First-principles data

With r²SCAN, we obtain for US2O9 [P-1] an electronic permittivity by r2SCAN of 2.89. With r²SCAN+rVV10, we obtain for CaPbTe2 [P4/mmm] a calculated band gap of 1.28 eV. With HSE06, we obtain for BaZn2O3 [Immm] a calculated least direct gap of 3.66 eV. With r²SCAN, we obtain for Sc3MgN [Pm-3m] a calculated band gap of 0.00 eV. With r²SCAN, we obtain for Y6Mg5Sn [Cmmm] a magnetic moment of 0.00 μB per atom. With r²SCAN, we obtain for Sc2Ni3P4 [P-4m2] a shear modulus of 84 GPa and a Young's modulus of 213 GPa. Calculations on AgBSe2 [Cc] with r²SCAN+rVV10 yield a formation energy of -0.13 eV per atom. With r²SCAN, we obtain for the (1 1 0) facet of ordered Ba0.5Sr0.5MoO3 [Fm-3m] a surface energy of 1.41 J/m². With r²SCAN+U, we obtain for ZnMnTi2O6 [R3] a shear modulus of 79 GPa and a Young's modulus of 207 GPa. With r²SCAN+U, we obtain for LiCrTiO4 [P4322] a density of 3.94 g/cm³ and an energy above competing phases of -10 meV/atom. With r²SCAN+rVV10, we obtain for Ruddlesden-Popper barium orthostannate a shear modulus of 57 GPa and a Young's modulus of 147 GPa. Calculations on Cu2FeO2(BO3) ludwigite with Boltzmann equation in r²SCAN+U yield a share of the lattice thermal conductivity that is tunnelling between modes at 300 K by the Boltzmann equation in r2SCAN+U of 11.34 % and a mean width of the phonons, as a share of their frequency, at 300 K by the Boltzmann equation in r2SCAN+U of 1.67 %. Calculations on Sr5P8 [C2/m] with r²SCAN yield a lattice thermal conductivity in its best direction at 300 K by the Boltzmann equation in r2SCAN of 2.86 W/(m K). Calculations on SrAlGeF [P3m1] (temperature: 300) with Boltzmann equation in r²SCAN yield a mean lattice thermal conductivity in r2SCAN at 300 K of 4.6 W/(m K), a lattice thermal conductivity in its worst direction at 300 K by the Boltzmann equation in r2SCAN of 4.12 W/(m K), a ratio of the best direction's lattice thermal conductivity to the worst's at 300 K by the Boltzmann equation in r2SCAN of 1.17, a mean width of the phonons, as a share of their frequency, at 300 K by the Boltzmann equation in r2SCAN of 2.49 % and a share of the lattice thermal conductivity that is tunnelling between modes at 300 K by the Boltzmann equation in r2SCAN of 2.09 %. With the bands' velocities (r²SCAN, with PBEsol's spin-orbit correction), we obtain for HfTa2AlC2 [P63/mmc] a plasma energy in r2SCAN of 3.62 eV. With r²SCAN, we obtain for Zr2MoIn [P4/mmm] a density of 7.98 g/cm³, an energy above competing phases of 10 meV/atom, a cohesive energy of 5.12 eV/atom and a states at Fermi level of 0.55 per eV per atom. Calculations on Sr2CaCu6(BO3)6 [C2] with r²SCAN+U yield a density of 3.99 g/cm³ and an energy above competing phases of 32 meV/atom. With HSE06 with independent particles, at 589 nm, we obtain for yttrium oxytelluride (Y2O2Te) [I4/mmm] (wavelength: 589) a refractive index at 589 nm, if that lies below the direct gap, on HSE06's bands of 2.61 and a birefringence at 589 nm, if that lies below the direct gap, on HSE06's bands of 0.359. Calculations on ZnBeO2 [Pna21] with HSEsol yield a calculated band gap of 4.81 eV. With r²SCAN, from the optical spectrum, we obtain for Th3In [Pm-3m] a plasma energy of the free electrons of 4.31 eV. Calculations on Ho2Ni2Al [Immm] with Meep, on r²SCAN yield a wire grid's extinction ratio at 193 nm of 15.4 dB and a wire grid's transmittance at 193 nm of 26 %. With r²SCAN, we obtain for Sc3Au4Al7 [C2/m] a bulk modulus of 114 GPa. Calculations on the (1 0 0) facet of MgSn [P4/mmm] with r²SCAN yield a surface energy of 0.47 J/m². With r²SCAN, we obtain for the (1 1 0) facet of CaSi6N8 [Imm2] (remark: may be polar) a surface energy of 2.43 J/m².